DFT results

Calculations on K3TaNb2O9 (Pm) with HSE06 hybrid DFT yield a lattice parameter along the a axis of 4.028 Å, a lattice parameter b of 3.960 Å and a c of 12.10 Å.
With r2SCAN meta-GGA, we obtain for the Ag(Cu) defect in CuNi4Ti (F-43m) (1 in every 4 substituted) a lattice parameter along the a axis of 6.558 Å, an average distance from the impurity site to the 16 nearest atoms of 2.778 Å and a lattice volume change on a per-atom basis of 1.431 %.
With r²SCAN+D3(BJ), we obtain for NbVI6 (P-31m) a lattice parameter along the a axis of 7.149 Å and a c of 6.520 Å.
Calculations on Ba2Ag (P31m) with r2SCAN meta-GGA yield a lattice parameter along the a axis of 9.134 Å and a c of 5.275 Å.
Calculations on AlNaSe2 (C2/m) with HSE06 hybrid DFT yield a lattice parameter along the a axis of 6.465 Å, a lattice parameter b of 13.71 Å and a c of 6.215 Å.
With DFT (PBEsol), we obtain for the B(C) defect in CCr5Ge3 (P6_3/mcm) (16.7% B-doped) a lattice parameter along the a axis of 7.013 Å, a c of 4.896 Å, an average distance from the impurity site to the 6 nearest atoms of 2.050 Å and a lattice volume change on a per-atom basis of 0.067 %.
With r2SCAN meta-GGA, we obtain for As2GaIn2Sb (Pm) a lattice parameter along the a axis of 7.495 Å, a lattice parameter b of 4.331 Å, a c of 10.57 Å and a lattice angle β of the conventional cell of 90.31 deg.
Calculations on the Sc(Y) defect in RhYZn4 (F-43m) (1 in every 4 substituted) with r2SCAN meta-GGA yield a lattice parameter along the a axis of 7.139 Å, an average distance from the impurity site to the 16 nearest atoms of 2.953 Å and a lattice volume change on a per-atom basis of -1.731 %.
With r2SCAN meta-GGA, we obtain for GeSc2Se (R-3m) a lattice parameter along the a axis of 3.874 Å and a c of 19.30 Å.
With r2SCAN meta-GGA, we obtain for the Cd(In) defect in BaCu3InS4 (Ama2) (1 in every 4 substituted) a lattice parameter along the a axis of 10.48 Å, a lattice parameter b of 10.79 Å, a c of 6.704 Å, an average distance from the impurity site to the 4 nearest atoms of 2.554 Å and a lattice volume change on a per-atom basis of -0.154 %.
Calculations on the Ca(Ba) defect in Al4BaGa3 (P4/mmm) (1 in every 4 substituted) with r2SCAN meta-GGA yield a lattice parameter along the a axis of 4.544 Å, a c of 7.990 Å, an average distance from the impurity site to the 16 nearest atoms of 3.433 Å and a lattice volume change on a per-atom basis of -1.842 %.
Calculations on CoSiZr (P2_1/m) with r2SCAN meta-GGA yield a lattice parameter along the a axis of 6.339 Å, a lattice parameter b of 3.832 Å, a c of 10.86 Å, a density of 6.735 g/cm^3, a mean NN distance of 2.464 Å and a lattice angle β of the conventional cell of 91.06 deg.
With r2SCAN meta-GGA, we obtain for a B-on-Zn substitution (site 1 of 6) in GaZn3AgS5 (P1) (1/12 substitution) a lattice parameter along the a axis of 6.264 Å, a lattice parameter b of 6.681 Å, a c of 10.21 Å, an average distance from the impurity site to the 4 nearest atoms of 1.973 Å and a lattice volume change on a per-atom basis of -1.755 %.
With r2SCAN meta-GGA, we obtain for the Bi(Zn) defect in orthorhombic copper zinc silicon sulfide (1 in every 4 substituted) a lattice parameter along the a axis of 7.506 Å, a lattice parameter b of 6.409 Å, a c of 6.186 Å, an average distance from the impurity site to the 4 nearest atoms of 2.806 Å and a lattice volume change on a per-atom basis of 3.817 %.
Calculations on the Pb(Sn) defect in calcium orthostannate (Imma) (1 in every 4 substituted) with HSE06 hybrid DFT yield a lattice parameter along the a axis of 6.539 Å, a lattice parameter b of 6.675 Å, a c of 9.502 Å, an average distance from the impurity site to the 6 nearest atoms of 2.195 Å and a lattice volume change on a per-atom basis of 1.449 %.
Calculations on Rb2Cd2SSe2 (C2/m) with HSE06 hybrid DFT yield a lattice parameter along the a axis of 14.50 Å, a lattice parameter b of 4.391 Å, a c of 8.389 Å, a density of 4.338 g/cm^3, a mean NN distance of 2.765 Å and a lattice angle β of the conventional cell of 122.9 deg.
Calculations on the I(Br) defect in caesium hexafluorobromate (R-3m) (1 in every 4 substituted) with r2SCAN meta-GGA yield a lattice parameter along the a axis of 5.757 Å, a c of 15.70 Å, an average distance from the impurity site to the 6 nearest atoms of 1.991 Å and a lattice volume change on a per-atom basis of 1.930 %.
Calculations on the Y(Ta) defect in 1T-tantalum(IV) sulfide (P-3m1) (1 in every 9 substituted) with r²SCAN+rVV10 yield a lattice parameter along the a axis of 3.440 Å, a c of 5.929 Å, an average distance from the impurity site to the 6 nearest atoms of 2.639 Å and a lattice volume change on a per-atom basis of 4.085 %.
With r2SCAN meta-GGA, we obtain for the Cs(K) defect in Bi2KMg2Rb (P4mm) (1 in every 4 substituted) a lattice parameter along the a axis of 4.955 Å, a c of 8.713 Å, an average distance from the impurity site to the 9 nearest atoms of 3.917 Å and a lattice volume change on a per-atom basis of 2.043 %.
With r2SCAN meta-GGA, we obtain for Ba2InPPb (P2_1/m) a lattice parameter along the a axis of 8.160 Å, a lattice parameter b of 4.790 Å, a c of 10.15 Å, a density of 5.494 g/cm^3, a mean NN distance of 2.844 Å and a lattice angle β of the conventional cell of 107.0 deg.
Calculations on LaInAl (Pnma) with r2SCAN meta-GGA yield a lattice parameter along the a axis of 7.641 Å, a lattice parameter b of 4.648 Å and a c of 8.844 Å.
Calculations on CoPt7 (Fm-3m) with r2SCAN meta-GGA yield a lattice parameter along the a axis of 7.820 Å.
With r2SCAN meta-GGA, we obtain for Ge15C (P1) a lattice parameter along the a axis of 3.924 Å, a lattice parameter b of 8.758 Å and a c of 10.37 Å.
With r2SCAN meta-GGA, we obtain for As substituting for Pt in PtIn2 (Fm-3m) (1 in 8) a lattice parameter along the a axis of 6.442 Å, an average distance from the impurity site to the 8 nearest atoms of 2.934 Å and a lattice volume change on a per-atom basis of 1.804 %.
Calculations on the Sb(Si) defect in CdN2Si (I-42d) (1 in every 8 substituted) with r2SCAN meta-GGA yield a lattice parameter along the a axis of 4.850 Å, a c of 8.350 Å, an average distance from the impurity site to the 4 nearest atoms of 1.999 Å and a lattice volume change on a per-atom basis of 4.390 %.
When Te (hexagonal-rhombohedral, P3121) is measured, the density is 6.25 g/cm³. With r2SCAN meta-GGA, we obtain for Te (Pm-3m) a lattice parameter along the a axis of 3.191 Å, a density of 6.524 g/cm^3, a mean NN distance of 3.191 Å and a shortest interatomic distance d_min of 3.191 Å.
Calculations on Hf3N (P6_322) with r2SCAN meta-GGA yield a lattice parameter along the a axis of 5.563 Å, a c of 5.186 Å, a density of 13.13 g/cm^3, a mean NN distance of 2.234 Å and a shortest interatomic distance d_min of 2.234 Å.
Calculations on trinickel phosphide (P1) with r2SCAN meta-GGA yield a lattice parameter along the a axis of 4.327 Å, a lattice parameter b of 6.633 Å and a c of 6.633 Å.
With r2SCAN meta-GGA, we obtain for the Ti(Sn) defect in NiAs-type CuSn (P6_3/mmc) (1 in every 16 substituted) a lattice parameter along the a axis of 4.128 Å, a c of 4.994 Å, an average distance from the impurity site to the 6 nearest atoms of 2.692 Å and a lattice volume change on a per-atom basis of -0.798 %.
Calculations on AgBiSn2 (Cmcm) with DFT (PBEsol) yield a lattice parameter along the a axis of 4.194 Å, a lattice parameter b of 11.10 Å, a c of 8.592 Å, a density of 9.201 g/cm^3, a mean NN distance of 2.975 Å and a shortest interatomic distance d_min of 2.930 Å.
With r2SCAN meta-GGA, we obtain for the Ta(Mo) defect in Mo3Ni (Pm-3n) (1 in every 24 substituted) a lattice parameter along the a axis of 4.866 Å, an average distance from the impurity site to the 14 nearest atoms of 2.840 Å and a lattice volume change on a per-atom basis of 0.562 %.
Calculations on AcClS (F-43m) with r2SCAN meta-GGA yield a lattice parameter along the a axis of 7.060 Å.